When Mg₂HfGeO₆ [#146] is calculated with HSE06 (remark: doubtful), the hole mass (harmonic mean over directions) is 1.586 m_e.
When LiAl₂IO₆ [#146] is calculated with r2SCAN (remark: doubtful), the hole mass (harmonic mean over directions) is 2.243 m_e.
We ran PBEsol on MgZnAg₄Si₂S₈ [#38] (remark: doubtful) and found that its hole mass (harmonic mean over directions) is 1.046 m_e.
When C9H3F2NO2S [C2/c] is calculated with HSE06+D3(BJ) (remark: doubtful), the hole mass (harmonic mean over directions) is 4.424 m_e.
When C₅H₄N₂O₃Te₂ [#2] is calculated with HSE06+D3 (remark: doubtful), the hole mass (harmonic mean over directions) is 2.641 m_e.
We ran LDA on RbKNaP [#186] and found that its hole mass (harmonic mean over directions) is 1.001 m_e.
We ran r2SCAN on Lu₂AlNbO₇ [#8] (+1.6% equibiaxial strain in (001), other strain components zero) (remark: doubtful) and found that its hole mass (harmonic mean over directions) is 3.442 m_e.
When TiBr2I2 [Cmmm] (+5.4% shear strain between [001] and [100]) is calculated with vdW-DF2 (remark: doubtful: the gap is so narrow that the bands may be inverted), the hole mass (harmonic mean over directions) is 1.650 m_e.
We ran PBEsol on SnSi5N8 [Pm] (+2.25% shear strain between [010] and [001]) and found that its hole mass (harmonic mean over directions) is 1.255 m_e, its median energy of the optical transitions is 8.795 eV, its energy relative to the unstrained cell is 1.455 meV/atom and its shear stress is 1.829 GPa.
We ran TM on anti-La2O3-type Mg₃N₂ (+3% (112̄0) biaxial strain) and found that its hole mass (harmonic mean over directions) is 0.360 m_e, its energy relative to the unstrained cell is 12.19 meV/atom and its mean in-plane stress, positive in tension is 5.648 GPa.
When GeSb₄S₇ [#164] is calculated with GLLB-SC, the hole mass (harmonic mean over directions) is 0.583 m_e.
We ran AM05 on HfWO₅ [#12] (-0.5% uniaxial strain parallel to [001]) (remark: doubtful) and found that its hole mass (harmonic mean over directions) is 2.232 m_e.
When CsCN [#59] is calculated with WC (remark: doubtful), the hole mass (harmonic mean over directions) is 2.031 m_e.
When Ca4PS2Cl [I4/mmm] is calculated with OFR2, the hole mass (harmonic mean over directions) is 0.600 m_e.
We ran SCAN+rVV10 on Ga₃AlPAs₃ [#156] (+2% (101̄0) biaxial strain) and found that its hole mass (harmonic mean over directions) is 0.155 m_e.
We ran optB88-vdW on CsGeO₆Cl [#149] (+0.8% uniaxial strain parallel to [112̄0]) (remark: doubtful) and found that its hole mass (harmonic mean over directions) is 5.715 m_e.
We ran mBJ on Ta₂O₅ [#55] (-1% uniaxial strain parallel to [100]) (remark: doubtful) and found that its hole mass (harmonic mean over directions) is 5.284 m_e.
We ran WC on LaLuAl₂O₆ [#164] and found that its hole mass (harmonic mean over directions) is 1.908 m_e.
When C22H32Te4 [P-1] is calculated with rVV10 (remark: doubtful: the gap is so narrow that the bands may be inverted), the hole mass (harmonic mean over directions) is 1.266 m_e.
When AuGaCl4 [I-4] is calculated with r2SCAN (remark: doubtful), the hole mass (harmonic mean over directions) is 4.528 m_e.
We ran LDA on Cd₃HgS₄ [#38] (-0.75% (010) biaxial strain) and found that its hole mass (harmonic mean over directions) is 0.284 m_e, its energy relative to the unstrained cell is 0.718 meV/atom and its mean in-plane stress, positive in tension is -0.623 GPa.
We ran r2SCAN+D3(BJ) on CH₇Ga₃O [#2] (-3.6% equibiaxial strain in (010), other strain components zero) (remark: doubtful) and found that its hole mass (harmonic mean over directions) is 0.942 m_e.
When C₆H₁₂Se₂ [#2] (at p = 2 GPa) is calculated with r2SCAN+D3(BJ)-ATM (remark: doubtful), the hole mass (harmonic mean over directions) is 3.362 m_e.
When Mg₂YSbO₆ [#146] is calculated with PBEsol (remark: doubtful), the hole mass (harmonic mean over directions) is 3.292 m_e.